formula & symmetry & case & method & remark & bulk modulus [GPa] & expt. \\
\hline
VAgF₆ & R3̄ & - & r2SCAN & - & 20 & - \\
hexagonal diamond silicon & - & - & CHGNet 0.3.0 (machine-learned potential) & - & 85 & Si (diamond, Fd-3m): bulk modulus = 99 GPa \\
Sc₂S₂Te & Immm & - & PBEsol & - & 53 & - \\
Sn₂InAu₂Ag & P4̄m2 & - & WC & - & 82 & - \\
PdPt₂LaCa₂Ge₃ & Amm2 & - & PBEsol & - & 96 & - \\
IrV₅ & Cmmm & - & PET-OMAD-S (machine-learned potential) & - & 213 & - \\
GaInCu₂Se₂Te₂ & C2 & - & r2SCAN & - & 57 & - \\
CaCu2SiSe3Te & Cm & Cm order with 44% unlike pairs & PET-MAD-S 1.6 (machine-learned potential) & doubtful & 48 & - \\
Zn₂HgBeTe₄ & R3m & - & BEEF-vdW & - & 40 & - \\
Hf3MoC4 & I4/mmm & - & PET-MAD-S 1.6 (machine-learned potential) & - & 247 & - \\
Fe5GaSi2 & I4/mmm & - & PET-OMat-S (machine-learned potential) & - & 208 & - \\
Hf₆NO & R3̄ & - & r2SCAN & - & 159 & - \\